Computed values

1. GeRu3SiZn in I4/mmm: r2SCAN+SOC (remark: doubtful: the cell and its end members may not have kept one structure) Ru3ZnSi2–Ru3ZnGe2 mixing energy (P4/mmm endmembers as reference) 15.54 meV atom⁻¹
2. KSe4TeTl in Cm, +2.4% biaxial strain in the (001) plane, other dimensions held: GGA-PBEsol (remark: without LO-TO splitting) highest Γ-point phonon frequency 234 cm^-1